## MgVO₃ [Cmcm], Al_Mg, substituted fraction x = 1/6
r2SCAN+D3(BJ)-ATM results
substitution energy: 0.7 eV

## TiSnS₃Se [Imm2], Te_Se, substituted fraction x = 1/6
PET-MAD-S 1.6 (machine-learned potential) results
substitution energy: 0.6 eV

## YRh₂Sn [I4/mmm], Al_Sn, substituted fraction x = 1/8
OFR2 results
remark: doubtful: it includes the strain energy of another functional's geometry
substitution energy: -0.3 eV

## MgAu₄Zn₂Al [R3̄m], Pb_Al, substituted fraction x = 1/4
DFT (PBEsol) results
substitution energy: 1.7 eV

## Sb₂Se₂Te [R3m], Cu_Sb (next to 3 Se and 3 Te), substituted fraction x = 1/14
r2SCAN meta-GGA results
remark: doubtful: it includes the strain energy of another functional's geometry
substitution energy: 0.9 eV

## HfMo3Se2Te6 [P3m1], As substituting for Te (site 5 of 6), 1 in 24
r2SCAN+rVV10 results
substitution energy: 0.9 eV

## ZrTi₂Nb₂N₅ [I4mm], As_N (next to 5 Ti and 1 Zr), substituted fraction x = 1/25
r2SCAN meta-GGA results
substitution energy: 3.9 eV

## Zr5C3N2 [C2/m], Ti substituting for Zr (site 3 of 3), 1 in 15
DFT (PBEsol) results
substitution energy: 0.5 eV

## potassium metaniobate (KNbO₃) [Pm], La_K, substituted fraction x = 1/6
r2SCAN meta-GGA results
remark: doubtful
substitution energy: -3.3 eV

## Mg₂Co₂Ge [C2/m], As_Ge, substituted fraction x = 1/6
PET-OMat-S (machine-learned potential) results
substitution energy: -0.1 eV

## RbIn5S8 [C2/m], Se substituting for S (site 4 of 4), 1 in 16
MACE-MPA-0 (machine-learned potential) results
substitution energy: 0.1 eV

## Zr₃Ta₂Ge₃ [P6₃/mcm], Nb_Zr, substituted fraction x = 1/12
MACE-MPA-0 (machine-learned potential) results
substitution energy: 0.7 eV

## Hf₂Ge [I4/mcm], As_Ge, substituted fraction x = 1/8
r2SCAN+rVV10 results
remark: doubtful: it includes the strain energy of another functional's geometry
substitution energy: -0.6 eV

## B2 nickel monoaluminide [Pm3̄m], Ta_Ni, substituted fraction x = 1/16
PET-OMat-S (machine-learned potential) results
substitution energy: 2.7 eV

## Hf₃Zr₃CN₅ [Pmm2], O_N (site 3 of 5), substituted fraction x = 1/10
DFT (PBEsol) results
substitution energy: -1.5 eV

## La₂CuSi₂ [C2/m], Sn_Si (3-fold site), substituted fraction x = 1/12
HSE06 hybrid DFT results
substitution energy: 0.2 eV